Computed values

Formula & Method & Remark & Result \\
\hline
Y2SiO5 (20-1) covered by Nb3B2 (110) & r2SCAN+rVV10 with HSE06 band edges & this method failed a lab check: a barrier's change between two metals on one substrate & Schottky barrier height for electrons 1.75 eV; Schottky barrier height for holes 4.81 eV \\
PtSi on BeTe(110) & r2SCAN with HSE06 band edges & this method failed a lab check: a barrier's change between two contacts on one III–V crystal; this method failed a lab check: a barrier's change between two nitrides or other such compounds on Si or Ge & Schottky barrier height for electrons 1.72 eV; Schottky barrier height for holes 0.685 eV \\
Re(0001) on HfO2(−111) (baddeleyite structure) & r2SCAN+rVV10 with HSE06 band edges & - & Schottky barrier height for electrons 1.98 eV \\
Cu3Au (111) coating on HfSiO4 (100) (zircon type) & r2SCAN+rVV10 with HSE06 band edges & - & Schottky barrier height for electrons 2.75 eV \\
Immm V3B4(001) on P-4m2 InGaAs2(001) [zincblende (100)] & r2SCAN+rVV10 with HSE06 band edges & this method failed a lab check: a barrier's change between two metals on one substrate & Schottky barrier height for electrons 0.217 eV; Schottky barrier height for holes 0.343 eV \\
Ca3PN (110) covered by TmTl (110) & r2SCAN+rVV10 with HSE06 band edges & this method failed a lab check: a barrier's change between two metals on one substrate; 4f levels left out & Schottky barrier height for electrons 0.916 eV; Schottky barrier height for holes 0.702 eV \\
HfSe2 monolayer supported on Zn (10-10) & r2SCAN+rVV10 with HSE06 band edges & this method failed a lab check: a barrier's change between two contacts, against spectra & Schottky barrier height for electrons 0.244 eV; Schottky barrier height for holes 0.892 eV \\
InF3 (10-14) covered by MgAu (110), lattice match 4 & r2SCAN+rVV10 with HSE06 band edges & this method failed a lab check: a barrier's change between two metals on one substrate & Schottky barrier height for electrons 0.495 eV; Schottky barrier height for holes 5.94 eV \\
ZnTe (110) covered by Ta (110) & r2SCAN+rVV10 with HSE06 band edges & this method failed a lab check: a barrier's change between two metals on one substrate & Schottky barrier height for electrons 0.690 eV; Schottky barrier height for holes 1.34 eV \\
Na (110) coating on Mg-terminated KMgF3 (001) (cubic perovskite type) & r2SCAN+rVV10 with HSE06 band edges & - & Schottky barrier height for electrons 2.35 eV \\
SrSe (100) covered by Mg (10-10) & r2SCAN+rVV10 with HSE06 band edges & this method failed a lab check: a barrier's change between two metals on one substrate & Schottky barrier height for electrons 0.750 eV; Schottky barrier height for holes 2.19 eV \\
Ag (001) coating on YF3 (001) (β-YF3 type) & r2SCAN+rVV10 with HSE06 band edges & - & Schottky barrier height for electrons 4.23 eV \\
monoclinic HfO2 (11-1) covered by NbTe4 (100) & r2SCAN+rVV10 with HSE06 band edges & this method failed a lab check: a barrier's change between two metals on one substrate & Schottky barrier height for electrons 3.17 eV; Schottky barrier height for holes 2.49 eV \\
Ni (111) coating on NaF (001) (rock salt type) & r2SCAN+rVV10 with HSE06 band edges & - & Schottky barrier height for electrons 4.02 eV \\
TaON (11-1) covered by body-centered cubic W (100) & r2SCAN+rVV10 with HSE06 band edges & this method failed a lab check: a barrier's change between two metals on one substrate & Schottky barrier height for electrons 0.557 eV; Schottky barrier height for holes 2.52 eV \\
TiSi2–InAlP2 (110) interface & r2SCAN with HSE06 band edges & this method failed a lab check: a barrier's change between two contacts on one III–V crystal; this method failed a lab check: a barrier's change between two nitrides or other such compounds on Si or Ge & Schottky barrier height for electrons 0.961 eV; Schottky barrier height for holes 1.27 eV \\